We ran r2SCAN+rVV10//rev-vdW-DF2 on HCO on the Ru(0001) surface at a cod precoverage of 1.3 molecules nm⁻² (1.59 nm² cell, cod: 1,5-cyclooctadiene) (remark: the same calculation in rev-vdW-DF2 missed its lab check on clean surfaces; an adsorbed state may be short-lived; the clean surface's cell may differ in width) and found that its change in adsorption energy from the clean surface (positive if weaker) is 0.03 eV.

We ran optB88-vdW//rev-vdW-DF2 on H2(ads) on (Al,Rh)-terminated RhAl(110) with preadsorbed Al (15.8 nm⁻²) (1.01 nm² cell) (remark: the same calculation in rev-vdW-DF2 missed its lab check on clean surfaces; it may split as it lands; it binds differently on the clean surface) and found that its change in adsorption energy from the clean surface (positive if weaker) is 0.35 eV.

When SiH3 adsorbed at 0.7 iPr-DAD nm⁻² precoverage on the Si-terminated CoSi2(111) surface (1.49 nm² cell, iPr-dad: 1,4-diisopropyl-1,4-diazabutadiene) is calculated with optB88-vdW//rev-vdW-DF2 (remark: the same calculation in rev-vdW-DF2 missed its lab check on clean surfaces; the clean surface's cell may differ in width), the change in adsorption energy from the clean surface (positive if weaker) is -0.10 eV.

When H2O on N(CH3)2-precovered Mo(110) (4.5 N(CH3)2/nm²) (1.12 nm² cell) is calculated with rev-vdW-DF2 (remark: this method missed its lab check on clean surfaces; it binds differently on the clean surface), the change in adsorption energy from the clean surface (positive if weaker) is 0.43 eV.

When NH3 adsorbed on Rh(111) precovered with 2.5 Me-amd per nm² (1.57 nm² cell, Me-amd: N,N'-dimethylacetamidinate) is calculated with optB88-vdW//rev-vdW-DF2 (remark: the same calculation in rev-vdW-DF2 missed its lab check on clean surfaces; the clean surface's cell may differ in width), the change in adsorption energy from the clean surface (positive if weaker) is 0.26 eV.

When adsorbed AlH(CH3)2 on IrAl(110) (mixed Al/Ir termination, CH2CHCH2 precoverage 2.9 nm⁻²) (1.02 nm² cell) is calculated with RPBE//rev-vdW-DF2 (remark: the same calculation in rev-vdW-DF2 missed its lab check on clean surfaces; a bond is so stretched that an adsorbate may be little more than its pieces; it may split as it lands), the change in adsorption energy from the clean surface (positive if weaker) is 0.44 eV.

When Sc(Me-amd)3 adsorbed on Al/Sc-terminated Al3Sc(111) precovered with 15.3 Al per nm² (2.03 nm² cell, Me-amd: N,N'-dimethylacetamidinate) is calculated with rev-vdW-DF2 (remark: this method missed its lab check on clean surfaces; the surface itself rearranges; the layer rearranges into a higher form than its reference, and a lower one may exist; it binds differently on the clean surface), the change in adsorption energy from the clean surface (positive if weaker) is -0.48 eV.

When CH3OH adsorbed on Ir(111) precovered with 1.9 hfac per nm² (1.61 nm² cell, hfac: hexafluoroacetylacetonate) is calculated with optB88-vdW//rev-vdW-DF2 (remark: the same calculation in rev-vdW-DF2 missed its lab check on clean surfaces; the clean surface's cell may differ in width), the change in adsorption energy from the clean surface (positive if weaker) is -0.28 eV.